r2SCAN meta-GGA gives the (112) facet of Fe5Co4 in I4/mmm, no. 139 a γ_surf of 2.81 J/m2.

r2SCAN meta-GGA gives Fe2Al5 in C2/m, no. 12 a max. atomic moment of 1.28 Bohr magnetons, a magnetic polarization J of 0.00 T, an abs((N_↑ − N_↓)/(N_↑ + N_↓)) at E_F of 0.00 % and a magnetic energy difference ΔE = E_other − E_FM (lowest-energy other order) of -46.8 meV per magnetic atom.

r2SCAN meta-GGA gives the (010) facet of Mn2Co3Si in Cmmm, no. 65 an electron work function of 4.72 eV.

r2SCAN meta-GGA gives Ti2CoNi5 in Cmcm, no. 63 a magnetic moment per atom of 0.10 μB per atom.

r²SCAN+rVV10 gives Sr2AuP in R-3m an average volume per atom of 30.8 Å3/atom.

r2SCAN meta-GGA gives the (310) facet of Ho2Tl3 in P4/m, no. 83 an electron work function of 3.53 eV.

revTPSS predicts that Hf2TaC3 in Pnma, no. 62 has a theoretical density of 13.40 g/cm³ and an electronic DOS g(E_F) of 0.23 per eV per atom.

learned potential, on a structure that it relaxed and DFT didn't gives the (211) facet of ZrNi4As2 in P42/mnm, no. 136 (slab: large) an E_ads of CO (MLIP energy and geometry, no DFT relaxation) of -1.637 eV.

r2SCAN meta-GGA gives the (111) surface of MnCo7 in Fm-3m (remark: on the Co side of (111), next to Co) a r2SCAN CH4(g) dissociative chemisorption barrier of 0.811 eV, a r2SCAN energy of CH4 fragments coadsorbed on neighboring sites of -0.16 eV and a TS energy for CH4 bond scission calculated with the r2SCAN meta-GGA of 0.81 eV.

r2SCAN meta-GGA predicts that the (10-11) facet of boron subarsenide (B6As) has an ionization energy of 5.91 eV.

r2SCAN meta-GGA predicts that CrP in Pnma has a bulk modulus of 86 GPa.

HSE06 hybrid DFT gives rutile SnO2 a magnetic moment per atom of 0.00 μB per atom.